According to r2SCAN meta-GGA, S on N's site next to S on N's site in BN in F-43m (charge 0) (remark: such values missed their lab check, which had only other elements) has an initial-state B 1s binding-energy shift from the perfect crystal (one atom 5.8 Å from the defect's centre) of -0.49 eV.
According to r2SCAN meta-GGA, Na substituting for Mo in amorphous MoN (arithmetic mean over sites) (remark: not checked against measurements; a learned potential made the glass; some hops end in hardly any well; only 1 site gave a value; sites were chosen for an easy hop of the host's atom) has an activation energy of the vacancy hop relative to Mo's own (barrier difference less binding) of -1.93 eV.
According to harmonic transition-state theory on RPBE//rev-vdW-DF2, surface decomposition of SiHI₃* to SiI₃* + H* on the Si termination of Mo₅Si₃(110) (remark: it probably has a faster way to split; DFT didn't follow the whole path; the reactant is unbound in this method, so this means little) has a log10 of the forward rate constant in s⁻¹ (200 °C) of 8.2, a log10 of the forward rate constant in s⁻¹ (300 °C) of 9.0 and a log10 of the forward rate constant in s⁻¹ (400 °C) of 9.5.
According to transition-state theory on RPBE//r²SCAN+rVV10, the reaction GaCl3(g) → GaCl2* + Cl* (dissociative adsorption; GaCl2 goes to the In adatom and Cl to the N rest atom) at an adatom and the nearest rest atom (bare In and bare N) on clean InN(000-1)-2×2 with In adatoms (1.30 nm² cell) (remark: r2SCAN+rVV10 missed its lab check on barriers; a higher saddle may lie on the way; a spin crossing wasn't calculated) has a log10 of the rate constant of crossing the barrier in s⁻¹ (from the adsorbed state, 400 °C) of -10.0, a log10 of the rate constant of crossing the barrier in s⁻¹ (from the adsorbed state, 550 °C) of -5.6 and a log10 of the rate constant of crossing the barrier in s⁻¹ (from the adsorbed state, 700 °C) of -2.6.
At the r²SCAN+rVV10 + transition-state theory with a kT/h prefactor level, a threefold-coordinated Ge with two O and one Ge neighbours and an unpaired dangling bond, near the GeO₂/Ge(001) interface (model 2) (1.1 Å into the amorphous GeO2 from interface 1, total charge 0, reaction: Ge-H + H2O → Ge-OH + H2) (remark: one path at one site in one model; an end point may not be fully relaxed; not checked against measurements) shows a log10 of the zero-point-corrected forward rate per second (at 125 °C) of -5.1, a log10 of the zero-point-corrected forward rate per second (at 400 °C) of 2.5, a log10 of the zero-point-corrected reverse rate per second (at 125 °C) of -2.2 and a log10 of the zero-point-corrected reverse rate per second (at 400 °C) of 4.2.
At the DFT (PBEsol) level, the band of the bend of OH bonded to Si (the higher in wavenumber of 2 such; one mode per cell) at the reacting site after the step O-SiH2I* + H2O → O-SiH2(OH)* + HI (earlier: SiH2I2 binds at O-H and loses I as HI) on α-cristobalite SiO2(101) with 4.9 single silanols per nm² (1.6 nm² cell) (remark: such values missed their lab check in r2SCAN+rVV10; the product may have lower forms) shows a harmonic wavenumber of 1139 cm-1.
At the HISS level, carbon on the hafnium site near the interface of a-HfO₂ on a-InGaZn₄O₇ (interface 1, depth 1.2 Å into a-HfO₂, 5 oxygen neighbors) (remark: one site in one model; shallow levels aren't counted; includes a wider rearrangement of the stack) shows a stable charge with the Fermi level at the VBM of amorphous InGaZn4O7 of 2 e and a stable charge with the Fermi level at the CBM of amorphous InGaZn4O7 of 0.00 e.
According to HSE06-D3(BJ)//r²SCAN+rVV10 with a ωB97M-V cluster correction, the etch step (*Si)(*SiH)Si(OH)2 + H2O(g) + NH3(g) → (*Si)Si(OH)3 + *SiH2 + NH3(g) (H2O breaking the Si-Si chain bond, with NH3 as the proton's relay; once the site has reacted with 1 H2O) on (110) surface of silicon with every outermost atom terminated by a single hydrogen atom (simulation cell of 1.25 nm²) (remark: not checked against measurements) has a co-adsorption energy of both molecules before reaction (negative if bound) of -0.89 eV.
At the r²SCAN on r²SCAN+rVV10 geometries level, a Cl atom (in Cl3Ti; bonded to Ti; accepting an H bond from O; Cl-Ti 2.29 Å; one of 2 alike) of the adsorbed product of the step O-H* + TiCl4 → O-TiCl3* + HCl on hydroxyl-terminated MgO(111) with 13.1 bridging OH groups per square nanometer (at a coverage of 1.09/nm²) (remark: the product may have lower forms) shows a Bader charge of Cl (ground state) of -0.61 e, a Bader charge of Cl (with the core hole, counting its charge) of 0.07 e and an adsorbate's gain of Bader electrons with the core hole (which overstates the charge transfer) of 0.24.
According to rev-vdW-DF2, the reaction AlH(N(CH3)3)* → AlH* + N(CH3)3* on Al/Cu-terminated θ-CuAl2(101) has a Al-N distance in the transition state (breaking bond) of 3.35 Å, a magnitude of the transition state's imaginary frequency (rigid slab) of 32 cm-1, a net Bader charge on the adsorbate in the transition state of 0.34 e and a zero-point correction to the forward barrier of -0.08 eV.
At the HSE06 hybrid DFT level, a Hg_Si center in β-Si₃N₄ (charge 0, spin 1, about Cs symmetry, nucleus: N with 2 Si at 1.73 Å and 1 Hg at 2.16 Å, with the most spin) shows a principal ¹⁴N hyperfine value (smallest in size) of -3.92 MHz, a principal ¹⁴N hyperfine value (middle in size) of -4.73 MHz, a principal ¹⁴N hyperfine value (largest in size) of 49.4 MHz and a core-polarization part of the isotropic ¹⁴N hyperfine coupling of -18.0 MHz.
According to r2SCAN meta-GGA, an O atom (bonded to 2 In and 2 Zn; 3.59 Å from the defect) at an O vacancy (charge +2; the missing O was bonded to 1 In and 4 Zn; nearest metals Zn at 2.0 Å, Zn at 2.1 Å, Zn at 2.3 Å, In at 2.4 Å and Zn at 3.0 Å) in a-InZnO (In:Zn = 1:3) (remark: such values missed their lab check; a learned potential made the glass; includes a lasting rearrangement of the glass; the sign means little, as η is near 1) has a quadrupole coupling C_Q of ¹⁷O of 1.06 MHz and a field-gradient asymmetry η of 0.91.